Relaxed structures from a DFT study of one Sn atom on free-standing monolayer 1H-MoS2 with Re in place of one Mo

They can include metastable forms and reference structures, such as a clean host or a free molecule. Learned potentials proposed many of the starting structures, and made any amorphous part.

A slab (Mo26ReS54Sn, net moment 1 μB), relaxed in r2SCAN+rVV10:
82
Lattice="14.2758 8.2421 0 -14.2758 8.2421 0 0 0 17" pbc="T T F"
S -0.002 1.788 5.743
S -4.764 4.565 5.72
S -1.591 4.565 5.705
S 1.588 4.565 5.706
S 4.761 4.565 5.72
S -9.516 7.309 5.719
S -6.346 7.31 5.72
S -3.174 7.307 5.72
S -0.001 7.304 5.72
S 3.172 7.307 5.72
S 6.343 7.31 5.72
S 9.513 7.309 5.719
S -11.084 10.056 5.702
S -7.924 10.055 5.72
S -4.757 10.056 5.721
S -1.589 10.051 5.719
S 1.586 10.051 5.719
S 4.755 10.056 5.721
S 7.921 10.055 5.72
S 11.081 10.056 5.702
S -6.345 12.804 5.721
S -3.172 12.802 5.719
S -0.001 12.794 5.712
S 3.169 12.802 5.719
S 6.342 12.804 5.721
S -1.59 15.551 5.718
S 1.587 15.551 5.718
Re -0.002 16.421 7.243
Mo -1.63 2.741 7.255
Mo 1.627 2.741 7.255
Mo -6.348 5.48 7.276
Mo -3.171 5.475 7.273
Mo -0.002 5.465 7.271
Mo 3.168 5.475 7.273
Mo 6.345 5.48 7.276
Mo -11.096 8.239 7.269
Mo -7.931 8.222 7.276
Mo -4.759 8.224 7.277
Mo -1.588 8.22 7.275
Mo 1.584 8.22 7.275
Mo 4.756 8.224 7.277
Mo 7.929 8.222 7.276
Mo 11.093 8.239 7.269
Mo -9.513 10.973 7.273
Mo -6.342 10.972 7.276
Mo -3.172 10.971 7.275
Mo -0.002 10.967 7.273
Mo 3.169 10.971 7.275
Mo 6.339 10.972 7.276
Mo 9.51 10.972 7.273
Mo -4.757 13.721 7.275
Mo -1.582 13.713 7.269
Mo 1.579 13.713 7.269
Mo 4.754 13.721 7.275
S -0.002 1.788 8.797
S -1.589 4.549 8.828
S 1.586 4.549 8.828
S -4.763 4.564 8.829
S 4.76 4.564 8.829
S -9.523 7.312 8.829
S -6.346 7.309 8.832
S -3.172 7.304 8.83
S -0.002 7.299 8.827
S 3.169 7.304 8.83
S 6.343 7.309 8.832
S 9.52 7.312 8.829
S -11.097 10.062 8.832
S -7.927 10.056 8.83
S -4.757 10.057 8.832
S -1.588 10.051 8.83
S 1.584 10.051 8.83
S 4.754 10.057 8.832
S 7.925 10.056 8.83
S 11.094 10.062 8.832
S -6.344 12.805 8.83
S -3.167 12.806 8.828
S -0.001 12.796 8.83
S 3.164 12.806 8.828
S 6.341 12.805 8.83
S -1.567 15.564 8.808
S 1.563 15.564 8.808
Sn 0.003 1.561 11.298

A slab (Mo26ReS54Sn, net moment 1 μB), relaxed in r2SCAN+rVV10:
82
Lattice="14.2758 8.2421 0 -14.2758 8.2421 0 0 0 17" pbc="T T F"
S 0.01 1.79 5.709
S -4.766 4.571 5.691
S -1.586 4.566 5.688
S 1.587 4.556 5.7
S 4.76 4.561 5.702
S -9.522 7.308 5.702
S -6.35 7.308 5.702
S -3.175 7.305 5.701
S 0 7.305 5.703
S 3.171 7.304 5.702
S 6.343 7.305 5.701
S 9.508 7.298 5.687
S -1.59 10.048 5.702
S 1.587 10.048 5.703
S 7.915 10.05 5.691
S -11.094 10.056 5.697
S -7.928 10.052 5.703
S -4.76 10.052 5.701
S 4.753 10.053 5.702
S 11.095 10.056 5.7
S -6.347 12.798 5.702
S -3.172 12.798 5.699
S 0 12.788 5.697
S 3.167 12.801 5.702
S 6.339 12.802 5.703
S -1.565 15.547 5.708
S 1.57 15.555 5.722
Mo -1.577 2.743 7.236
Mo 11.092 8.203 7.236
Mo 9.489 10.983 7.239
Mo 1.601 2.727 7.253
Mo -6.348 5.477 7.255
Mo -3.173 5.47 7.252
Mo -0.002 5.471 7.254
Mo 3.17 5.474 7.256
Mo 6.345 5.475 7.257
Mo -11.097 8.234 7.257
Mo -7.935 8.22 7.258
Mo -4.761 8.221 7.257
Mo -1.589 8.218 7.257
Mo 1.586 8.218 7.258
Mo 4.757 8.221 7.257
Mo 7.933 8.221 7.252
Mo -9.514 10.971 7.257
Mo -6.344 10.968 7.257
Mo -3.175 10.968 7.256
Mo -0.002 10.962 7.257
Mo 3.17 10.97 7.258
Mo 6.339 10.967 7.255
Mo -4.758 13.717 7.253
Mo -1.58 13.7 7.253
Mo 1.577 13.702 7.257
Mo 4.752 13.718 7.257
Re -0.006 16.465 7.253
S -0.004 1.798 8.79
S -4.764 4.558 8.809
S -1.587 4.551 8.81
S 1.586 4.555 8.81
S 4.76 4.562 8.812
S -9.522 7.308 8.813
S -6.348 7.306 8.812
S -3.174 7.3 8.81
S -0.002 7.303 8.81
S 3.171 7.303 8.813
S 6.348 7.308 8.81
S 9.521 7.307 8.809
S -1.591 10.048 8.812
S 1.586 10.048 8.812
S -11.098 10.058 8.816
S -7.928 10.053 8.812
S -4.758 10.052 8.812
S 4.755 10.053 8.812
S 7.927 10.055 8.809
S 11.097 10.054 8.795
S -6.344 12.801 8.81
S -3.171 12.799 8.81
S -0.003 12.791 8.816
S 3.166 12.801 8.813
S 6.34 12.801 8.809
S -1.579 15.555 8.789
S 1.566 15.558 8.792
Sn 11.149 9.998 11.313

A slab (Mo26ReS54Sn, net moment 1 μB), relaxed in r2SCAN+rVV10:
82
Lattice="14.2758 8.2421 0 -14.2758 8.2421 0 0 0 17" pbc="T T F"
S -0.001 1.836 5.721
S -3.182 1.86 5.695
S 3.18 1.86 5.695
S -7.931 4.601 5.701
S -4.762 4.604 5.702
S -1.588 4.596 5.701
S 1.586 4.596 5.701
S 4.76 4.604 5.702
S 7.929 4.601 5.701
S -6.346 7.348 5.7
S -3.175 7.344 5.7
S -0.001 7.344 5.702
S 3.172 7.344 5.7
S 6.344 7.348 5.7
S -12.703 7.367 5.707
S -9.518 7.351 5.698
S 9.516 7.351 5.698
S 12.7 7.367 5.707
S -7.927 10.096 5.701
S -4.759 10.095 5.7
S -1.596 10.084 5.69
S 1.594 10.084 5.69
S 4.757 10.095 5.7
S 7.925 10.096 5.701
S -3.183 12.84 5.687
S -0.001 12.835 5.699
S 3.18 12.84 5.687
Mo -0.001 10.98 7.238
Mo -1.607 13.759 7.235
Mo 1.605 13.759 7.235
Re -0.001 0.016 7.252
Mo -4.765 2.771 7.256
Mo -1.602 2.769 7.256
Mo 1.6 2.769 7.256
Mo 4.762 2.771 7.256
Mo -9.52 5.517 7.253
Mo -6.347 5.519 7.256
Mo -3.172 5.515 7.257
Mo -0.001 5.51 7.256
Mo 3.17 5.515 7.257
Mo 6.345 5.519 7.256
Mo 9.518 5.517 7.253
Mo -11.095 8.278 7.252
Mo -7.932 8.263 7.255
Mo -4.759 8.263 7.256
Mo -1.59 8.26 7.254
Mo 1.588 8.26 7.254
Mo 4.757 8.263 7.256
Mo 7.929 8.263 7.255
Mo 11.093 8.278 7.252
Mo -6.344 11.011 7.255
Mo -3.172 11.014 7.251
Mo 3.169 11.014 7.251
Mo 6.341 11.011 7.255
S -0.001 1.831 8.79
S -3.182 1.857 8.814
S 3.18 1.857 8.814
S -7.934 4.602 8.809
S -4.762 4.604 8.811
S -1.588 4.596 8.812
S 1.586 4.596 8.812
S 4.76 4.604 8.811
S 7.932 4.602 8.809
S -6.347 7.349 8.811
S -3.174 7.346 8.811
S -0.001 7.345 8.808
S 3.171 7.346 8.811
S 6.345 7.349 8.811
S -12.702 7.352 8.789
S -9.519 7.35 8.809
S 9.517 7.35 8.809
S 12.7 7.352 8.789
S -7.927 10.095 8.81
S -4.755 10.098 8.809
S -1.586 10.092 8.808
S 1.584 10.092 8.808
S 4.753 10.098 8.809
S 7.925 10.095 8.81
S -3.169 12.846 8.808
S -0.001 12.837 8.796
S 3.167 12.847 8.808
Sn 0.002 12.915 11.313

A slab (Mo26ReS54Sn, net moment 1 μB), relaxed in r2SCAN+rVV10:
82
Lattice="14.2758 8.2421 0 -14.2758 8.2421 0 0 0 17" pbc="T T F"
S -7.931 4.584 5.597
S -4.76 4.581 5.6
S -1.587 4.591 5.585
S 1.585 4.591 5.584
S 4.758 4.581 5.6
S 7.929 4.584 5.597
S -12.677 7.328 5.587
S -9.525 7.336 5.602
S -6.35 7.332 5.599
S -3.178 7.33 5.594
S -0.001 7.33 5.592
S 3.176 7.33 5.593
S 6.348 7.332 5.599
S 9.523 7.336 5.602
S 12.676 7.328 5.587
S -11.101 10.073 5.594
S -7.934 10.079 5.598
S -4.763 10.078 5.595
S -1.591 10.075 5.587
S 1.589 10.075 5.587
S 4.761 10.078 5.595
S 7.932 10.079 5.599
S 11.099 10.073 5.595
S -3.178 12.824 5.588
S -0.001 12.818 5.58
S 3.176 12.823 5.588
S -0.001 1.801 5.67
Mo -1.601 2.782 7.146
Mo 1.599 2.782 7.145
Mo -1.589 8.248 7.146
Mo 1.587 8.248 7.146
Mo -3.172 10.995 7.147
Mo -0.001 10.989 7.14
Mo 3.17 10.995 7.147
Mo -1.587 13.737 7.136
Mo 1.585 13.737 7.136
Re 0 16.409 7.118
Mo -4.759 2.75 7.155
Mo 4.757 2.75 7.155
Mo -9.52 5.499 7.151
Mo -6.347 5.5 7.155
Mo -3.171 5.501 7.152
Mo -0.001 5.498 7.152
Mo 3.169 5.5 7.151
Mo 6.345 5.5 7.155
Mo 9.518 5.499 7.151
Mo -11.115 8.245 7.159
Mo -7.935 8.249 7.156
Mo -4.761 8.247 7.153
Mo 4.759 8.247 7.153
Mo 7.933 8.248 7.156
Mo 11.113 8.245 7.159
Mo -6.346 10.995 7.154
Mo 6.344 10.995 7.155
S -3.165 1.84 8.72
S 3.162 1.84 8.719
S -7.934 4.585 8.71
S -4.759 4.585 8.71
S -1.58 4.593 8.72
S 1.578 4.592 8.719
S 4.757 4.585 8.709
S 7.932 4.585 8.71
S -9.523 7.329 8.71
S -6.347 7.332 8.711
S -3.172 7.333 8.707
S -0.001 7.336 8.703
S 3.17 7.333 8.707
S 6.344 7.332 8.711
S 9.521 7.329 8.71
S -7.933 10.079 8.713
S -4.757 10.08 8.707
S -1.585 10.079 8.702
S 1.583 10.078 8.702
S 4.755 10.08 8.708
S 7.93 10.079 8.714
S -3.167 12.827 8.703
S -0.001 12.818 8.695
S 3.165 12.827 8.703
S -1.563 15.569 8.699
S 1.562 15.569 8.7
Sn -0.002 1.803 9.212
S 0.002 1.551 11.42

A slab (Mo26ReS54Sn, net moment 1 μB), relaxed in r2SCAN+rVV10:
82
Lattice="14.2758 8.2421 0 -14.2758 8.2421 0 0 0 17" pbc="T T F"
S -0.004 2.331 6.709
S -7.82 4.555 6.928
S -4.724 4.611 6.934
S 4.715 4.611 6.934
S 7.811 4.555 6.928
S -1.617 4.766 6.926
S 1.609 4.766 6.925
S -9.476 7.304 6.933
S -6.358 7.319 6.931
S 6.35 7.319 6.932
S 9.468 7.304 6.934
S -3.193 7.409 6.933
S -0.004 7.444 6.937
S 3.185 7.409 6.932
S -4.872 10.031 6.923
S 4.864 10.031 6.923
S -7.99 10.068 6.938
S -1.623 10.138 6.948
S 1.615 10.138 6.948
S 7.981 10.068 6.939
S -3.456 12.676 6.852
S 3.449 12.675 6.851
S -3.161 1.862 6.958
S 3.152 1.862 6.957
S -0.004 12.933 6.997
S -1.77 15.371 6.955
S 1.762 15.372 6.954
Sn -0.003 0.814 8.502
Mo -4.731 2.777 8.498
Mo 4.722 2.777 8.497
Mo -1.647 2.985 8.499
Mo 1.64 2.985 8.498
Mo -9.386 5.442 8.497
Mo 9.377 5.441 8.497
Mo -6.297 5.499 8.497
Mo 6.289 5.499 8.497
Mo -3.188 5.604 8.498
Mo -0.004 5.635 8.497
Mo 3.179 5.604 8.497
Mo -7.934 8.23 8.497
Mo -4.809 8.246 8.497
Mo 4.801 8.246 8.497
Mo 7.925 8.23 8.498
Mo -11.017 8.251 8.498
Mo -1.609 8.322 8.497
Mo 1.601 8.322 8.497
Mo 11.009 8.251 8.499
Mo -3.329 10.945 8.497
Mo 3.321 10.945 8.497
Mo -6.427 10.97 8.497
Mo -0.004 11.024 8.497
Mo 6.419 10.971 8.497
Mo -2.036 13.473 8.498
Mo 2.028 13.473 8.497
Re -0.004 14.857 8.498
S -3.162 1.862 10.039
S 3.154 1.862 10.039
S -1.623 10.139 10.045
S 1.614 10.139 10.045
S -0.003 12.933 9.998
S -1.77 15.37 10.042
S 1.762 15.371 10.041
S -7.82 4.555 10.066
S -4.724 4.612 10.061
S 4.716 4.611 10.061
S 7.811 4.554 10.066
S -1.617 4.767 10.07
S 1.609 4.768 10.07
S -9.475 7.304 10.061
S -6.358 7.319 10.063
S 6.349 7.319 10.063
S 9.466 7.304 10.062
S -3.193 7.41 10.062
S -0.004 7.444 10.057
S 3.185 7.41 10.061
S -4.872 10.031 10.071
S 4.863 10.031 10.071
S -7.989 10.068 10.056
S 7.98 10.068 10.057
S -3.457 12.675 10.143
S 3.449 12.675 10.142
S -0.003 2.333 10.291

A slab (Mo26ReS54Sn, net moment 1 μB), relaxed in r2SCAN+rVV10:
82
Lattice="14.2758 8.2421 0 -14.2758 8.2421 0 0 0 17" pbc="T T F"
S 14.07 8.125 5.578
Re 0.972 0.561 7.181
S 3.063 1.769 7.728
S -0.136 2.412 7.739
S 2.021 15.161 7.739
S 1.565 4.736 7.923
S -9.392 7.23 7.923
S 4.736 4.599 7.961
S 7.93 4.579 8.032
S -1.704 4.67 8.023
S -6.331 7.293 8.025
S 6.33 7.315 8.033
S -0.054 7.365 8.035
S 3.15 7.356 8.025
S -7.925 10.045 7.961
S -4.777 10.067 8.033
S 3.192 12.674 8.023
S 6.35 12.756 8.035
S -4.79 4.553 8.054
S -3.216 7.334 8.053
S 9.538 7.284 8.081
S 4.743 10.033 8.054
S 7.898 10.032 8.054
S 11.041 9.961 8.062
S -1.639 10.066 8.053
S 1.548 10.061 8.054
S -0.129 12.825 8.062
S -3.199 12.861 8.081
Mo 4.707 2.718 9.439
Mo 1.558 2.879 9.394
Sn 13.881 8.015 9.44
Mo -11.004 8.152 9.394
Mo -1.714 2.796 9.544
Mo 3.142 5.499 9.538
Mo -7.943 8.214 9.538
Mo 1.564 13.602 9.544
Mo -6.372 5.468 9.599
Mo -3.229 5.514 9.619
Mo -0.041 5.519 9.559
Mo 6.309 5.468 9.56
Mo 9.486 5.477 9.642
Mo -4.794 8.24 9.602
Mo -1.635 8.242 9.613
Mo 1.549 8.233 9.599
Mo 4.738 8.213 9.602
Mo 7.9 8.202 9.612
Mo 3.16 10.932 9.62
Mo 6.32 10.948 9.613
Mo -6.386 10.973 9.56
Mo -3.223 10.984 9.612
Mo -0.052 10.968 9.606
Mo 9.472 10.956 9.606
Mo 4.759 13.691 9.559
Mo 11.024 8.178 9.708
Mo -1.682 13.702 9.708
S 0.006 1.844 10.921
S 3.082 1.78 10.901
S -12.677 7.326 10.921
S 4.707 4.492 11.062
S 7.859 4.538 11.144
S -1.617 4.577 11.141
S 1.556 4.557 11.077
S -9.551 7.312 11.078
S -6.394 7.319 11.14
S 3.141 7.288 11.14
S -8.032 10.073 11.062
S 3.155 12.796 11.141
S -4.804 4.555 11.168
S -3.222 7.334 11.179
S -0.037 7.312 11.151
S 6.305 7.269 11.151
S 9.446 7.302 11.228
S 1.542 10.047 11.168
S 4.74 10.028 11.179
S 7.9 10.039 11.17
S -4.829 10.069 11.151
S -1.632 10.066 11.17
S 11.068 10.076 11.166
S -3.229 12.772 11.228
S -0.017 12.79 11.166
S 6.314 12.797 11.151
S 12.492 7.213 11.422

A slab (Mo26ReS54Sn, net moment 1 μB), relaxed in r2SCAN+rVV10:
82
Lattice="14.2758 8.2421 0 -14.2758 8.2421 0 0 0 17" pbc="T T F"
S 0.512 0.295 5.359
Re 0.825 0.476 7.411
S -0.091 2.282 8.288
S 1.931 15.267 8.29
S 3.004 1.734 8.372
S -3.261 1.89 8.44
S 7.879 4.55 8.449
S 9.427 7.321 8.423
Sn 12.952 7.479 8.38
S -3.223 12.746 8.423
S 0.006 12.717 8.441
S -4.816 4.592 8.51
S 4.699 4.555 8.452
S -1.684 4.682 8.495
S 1.545 4.679 8.454
S -9.452 7.242 8.455
S -6.367 7.296 8.501
S -3.227 7.335 8.513
S -0.05 7.344 8.509
S 3.135 7.324 8.5
S 6.282 7.3 8.475
S -7.982 10.035 8.453
S -4.814 10.034 8.475
S -1.63 10.033 8.502
S 1.568 10.019 8.51
S 4.738 10.024 8.513
S 7.873 10.057 8.502
S 3.212 12.687 8.495
S 6.335 12.77 8.509
Mo 4.679 2.703 9.976
Mo -1.7 2.821 10.016
Mo 1.513 2.846 9.988
Mo 3.138 5.487 10.035
Mo 6.293 5.458 10.01
Mo 9.486 5.477 9.981
Mo -11.055 8.13 9.99
Mo -7.955 8.217 10.036
Mo 7.865 8.202 10.035
Mo 10.928 8.315 9.974
Mo -6.403 10.964 10.01
Mo -3.241 10.954 10.035
Mo -1.612 13.549 9.974
Mo 1.593 13.603 10.017
Mo -6.387 5.478 10.075
Mo -3.245 5.523 10.079
Mo -0.049 5.522 10.051
Mo -4.811 8.235 10.064
Mo -1.639 8.233 10.075
Mo 1.55 8.215 10.075
Mo 4.725 8.201 10.064
Mo -0.024 10.934 10.055
Mo 3.159 10.914 10.079
Mo 6.31 10.95 10.075
Mo 9.457 10.998 10.054
Mo 4.757 13.682 10.052
S 12.843 7.415 11.034
S -0.058 1.832 11.402
S 1.56 15.518 11.407
S 3.067 1.772 11.5
S 7.9 4.562 11.549
S 4.716 4.507 11.559
S -4.812 4.568 11.636
S -1.643 4.598 11.613
S 1.549 4.587 11.594
S -9.529 7.291 11.594
S -6.394 7.321 11.622
S -3.232 7.339 11.641
S -0.049 7.321 11.633
S 3.142 7.287 11.622
S 6.308 7.26 11.601
S 9.475 7.281 11.569
S 1.549 10.034 11.636
S 4.739 10.016 11.641
S 7.895 10.023 11.612
S -8.015 10.075 11.56
S -4.835 10.076 11.601
S -1.649 10.069 11.612
S 11.061 10.069 11.59
S -3.234 12.808 11.569
S -0.026 12.788 11.59
S 3.16 12.764 11.614
S 6.316 12.782 11.633

A slab (Mo26ReS54Sn, net moment 1 μB), relaxed in r2SCAN+rVV10:
82
Lattice="14.2758 8.2421 0 -14.2758 8.2421 0 0 0 17" pbc="T T F"
Sn -1.58 1.16 5.614
S -1.621 15.441 6.06
S -1.588 4.53 8.181
S 1.572 4.54 8.169
S -4.756 4.559 8.165
S 4.763 4.574 8.164
S 7.96 4.598 8.18
S -9.554 7.328 8.178
S -6.352 7.329 8.156
S -3.174 7.319 8.152
S -0.003 7.315 8.153
S 3.172 7.32 8.154
S 6.37 7.327 8.169
S 9.606 7.327 8.213
S 11.134 9.976 8.232
S -11.124 10.054 8.187
S -7.934 10.078 8.163
S -4.749 10.098 8.156
S -1.586 10.093 8.151
S 1.576 10.092 8.157
S 4.754 10.077 8.162
S 7.94 10.061 8.177
S 3.139 12.842 8.189
S 6.332 12.822 8.166
S -3.128 12.912 8.196
S -0.03 12.905 8.194
S 1.469 15.572 8.247
S -0.053 1.678 8.272
Mo 4.755 2.744 9.725
Mo -6.346 5.494 9.713
Mo -3.173 5.485 9.717
Mo -0.005 5.481 9.718
Mo 3.166 5.484 9.712
Mo 6.351 5.496 9.724
Mo -7.939 8.244 9.717
Mo -1.588 8.245 9.703
Mo 1.581 8.244 9.705
Mo 4.76 8.239 9.713
Mo 7.948 8.238 9.743
Mo -4.757 8.25 9.705
Mo -6.339 10.996 9.718
Mo -3.157 11.014 9.716
Mo -0.013 11.008 9.717
Mo 3.163 10.993 9.721
Mo 6.342 10.987 9.721
Mo 9.516 10.979 9.739
Mo 4.749 13.739 9.731
Mo -1.594 2.715 9.771
Mo 1.574 2.723 9.751
Mo 9.543 5.511 9.758
Mo -11.127 8.234 9.76
Mo 11.121 8.2 9.849
Mo 1.562 13.75 9.773
Mo -1.576 13.837 9.768
Re 0.017 16.437 9.898
S -3.188 1.84 11.34
S -0.001 1.83 11.346
S 3.177 1.837 11.297
S -7.929 4.579 11.275
S -4.764 4.584 11.276
S -1.59 4.583 11.287
S 1.583 4.577 11.279
S 4.756 4.58 11.274
S -9.51 7.325 11.289
S -6.341 7.332 11.263
S -3.173 7.331 11.26
S -0.004 7.328 11.26
S 3.165 7.324 11.261
S 6.339 7.325 11.279
S 9.506 7.329 11.349
S -7.927 10.074 11.274
S -4.747 10.081 11.265
S -1.587 10.075 11.264
S 1.573 10.074 11.267
S 4.752 10.068 11.272
S 7.924 10.077 11.286
S -6.343 12.817 11.286
S -3.131 12.835 11.299
S -0.039 12.823 11.307
S 3.174 12.809 11.295
S -12.671 7.317 11.371
S 12.709 7.338 11.386

A slab (Mo26ReS54Sn, net moment 1 μB), relaxed in r2SCAN+rVV10:
82
Lattice="14.2758 8.2421 0 -14.2758 8.2421 0 0 0 17" pbc="T T F"
S 12.935 7.467 5.58
Sn 12.718 7.351 7.789
S 0.018 1.814 8.301
S 3.182 1.837 8.305
S -7.93 4.582 8.29
S -4.756 4.58 8.287
S -1.58 4.577 8.29
S 1.59 4.574 8.297
S 4.762 4.579 8.298
S 7.93 4.579 8.298
S -9.518 7.333 8.297
S -6.344 7.33 8.292
S -3.17 7.327 8.289
S 0.003 7.326 8.29
S 3.175 7.325 8.292
S 6.346 7.326 8.293
S 9.515 7.318 8.281
S -12.695 7.351 8.301
S -7.929 10.077 8.298
S -4.758 10.076 8.293
S -1.585 10.076 8.291
S 1.588 10.076 8.287
S 4.76 10.076 8.289
S 7.932 10.075 8.291
S 11.106 10.066 8.281
S -3.181 12.827 8.282
S -0.004 12.831 8.281
S 3.175 12.828 8.29
Mo -1.577 2.74 9.842
Mo -4.755 2.75 9.846
Mo -9.514 5.499 9.849
Mo -6.342 5.496 9.846
Mo -3.169 5.493 9.844
Mo 0.004 5.495 9.848
Mo 9.52 5.499 9.849
Mo -4.755 8.243 9.847
Mo -1.584 8.243 9.845
Mo 1.588 8.244 9.845
Mo 4.76 8.245 9.847
Mo 7.933 8.242 9.849
Mo -3.172 10.993 9.849
Mo 0.004 10.994 9.845
Mo 3.172 10.993 9.844
Mo 6.346 10.992 9.845
Mo 1.587 13.75 9.842
Re 0.072 0.042 9.883
Mo 1.593 2.751 9.864
Mo 4.766 2.752 9.86
Mo 3.175 5.495 9.853
Mo 6.346 5.498 9.854
Mo -11.096 8.246 9.864
Mo -7.929 8.245 9.853
Mo 11.072 8.241 9.857
Mo -6.342 10.99 9.854
Mo -1.602 13.714 9.856
S 12.723 7.347 11.331
S -3.168 1.84 11.407
S -0.001 1.846 11.414
S 3.182 1.837 11.42
S -7.928 4.58 11.403
S -4.755 4.58 11.402
S -1.584 4.573 11.398
S 1.588 4.586 11.412
S 4.762 4.585 11.413
S 7.934 4.582 11.408
S -12.677 7.319 11.413
S -9.509 7.325 11.412
S -6.339 7.326 11.405
S -3.168 7.325 11.401
S 0.002 7.329 11.402
S 3.173 7.331 11.404
S 6.345 7.332 11.407
S 9.512 7.325 11.417
S -7.924 10.074 11.413
S -4.753 10.073 11.407
S -1.581 10.077 11.4
S 1.587 10.077 11.401
S 4.759 10.078 11.401
S 7.935 10.077 11.401
S -3.176 12.82 11.416
S 0.009 12.823 11.406
S 3.169 12.826 11.398

A slab (Mo26ReS54Sn, net moment 1 μB), relaxed in r2SCAN+rVV10:
82
Lattice="14.2758 8.2421 0 -14.2758 8.2421 0 0 0 17" pbc="T T F"
S -1.633 15.329 5.886
S -4.737 4.532 7.415
S 4.777 4.585 7.439
S -6.349 7.319 7.393
S -3.16 7.317 7.413
S 0.011 7.327 7.438
S 3.184 7.344 7.426
S 6.379 7.328 7.438
S 7.961 10.049 7.434
S -7.923 10.075 7.421
S -4.734 10.09 7.421
S 4.758 10.087 7.425
S 6.322 12.823 7.415
S 0.044 1.978 7.461
S -1.576 4.566 7.456
S 1.62 4.59 7.463
S -9.594 7.341 7.457
S 11.255 9.916 7.463
S -11.103 10.063 7.491
S -1.573 10.087 7.458
S 1.574 10.098 7.462
S -6.306 12.833 7.452
S -3.101 12.887 7.545
S 3.103 12.852 7.49
S 9.603 7.329 7.551
Re 13.22 8.207 7.589
S -0.043 12.865 7.584
S 1.298 15.616 7.661
Mo -6.34 5.483 8.949
Mo -3.173 5.489 8.976
Mo 0.012 5.505 9.006
Mo 3.197 5.528 8.996
Mo 6.361 5.494 8.995
Mo -7.927 8.23 8.964
Mo -4.758 8.233 8.956
Mo -1.586 8.235 8.989
Mo 1.598 8.247 8.994
Mo 7.935 8.241 9.026
Mo 4.773 8.252 8.979
Mo -9.488 10.994 9
Mo -6.331 10.98 8.981
Mo -3.168 10.975 9.018
Mo 3.185 10.988 9.009
Mo 6.359 10.99 8.972
Mo 9.542 10.955 8.994
Mo 4.747 13.738 8.998
Mo -1.583 2.785 9.059
Mo 1.683 2.812 9.08
Mo -11.103 8.276 9.082
Mo -0.009 10.972 9.056
Mo -4.753 13.724 9.061
Mo 1.568 13.669 9.149
Mo 11.07 8.22 9.21
Mo -1.584 13.738 9.203
Sn -0.139 16.364 10.099
S -7.912 4.58 10.522
S -4.771 4.567 10.519
S -6.337 7.308 10.507
S -3.188 7.319 10.526
S 0.005 7.338 10.549
S 3.196 7.353 10.547
S -4.768 10.038 10.539
S -7.901 10.052 10.534
S 4.789 10.072 10.54
S 7.936 10.092 10.549
S -3.19 1.873 10.632
S -1.601 4.637 10.57
S 4.782 4.592 10.55
S 1.633 4.669 10.59
S -9.464 7.325 10.559
S 6.329 7.324 10.552
S -1.602 10.029 10.578
S -11.03 10.103 10.599
S 1.61 10.051 10.573
S -3.208 12.737 10.633
S -6.364 12.785 10.566
S 3.237 12.767 10.61
S 9.4 7.279 10.668
S -0.005 12.74 10.681
S 0.063 2.165 10.819
S -12.404 7.183 10.899
S 12.273 7.096 11.114
